P-3m1 AgScSe2(10-10) on Fd-3m Ge(100) / r2SCAN+rVV10 with HSE06 band edges / hole barrier from AgScSe2 into Ge: -0.695 eV / electron barrier from Ge into AgScSe2: -0.0154 eV
monoclinic Ga2O3(100)/Ba3TiS5(001) / r2SCAN+rVV10 with HSE06 band edges / hole barrier from Ga2O3 into Ba3TiS5: -3.34 eV / electron barrier from Ba3TiS5 into Ga2O3: -1.38 eV